First-principles data

| formula | symmetry | method | ΔE$_f$ [eV atom⁻¹] |
|---|---|---|---|
| trigonal CdZnSn$_2$GeTe$_3$Se$_2$ | P3m1 | DFT-r2SCAN | -0.39 |
| monoclinic SrAlGeN$_3$ | Cc | r2SCAN+rVV10 | -1.10 |
| orthorhombic Cs$_5$SnP$_3$ | Pnma | DFT-r2SCAN | -0.47 |
| triclinic Cu$_4$Al$_4$Si$_7$P$_{12}$Se$_4$ | P1 | DFT-HSE06 | -0.45 |
| monoclinic Gd$_2$Mn$_2$Ni$_5$Cu$_3$ | P2/m | DFT-r2SCAN | -0.26 |
| rhombohedral Ba$_4$Pt$_{11}$In | R3m | DFT-r2SCAN | -0.71 |
| tetragonal La$_3$Mg | P4/mmm | DFT-r2SCAN | -0.05 |
| monoclinic AgMgBeAlTe$_4$ | Pc | DFT-HSE06 | -0.62 |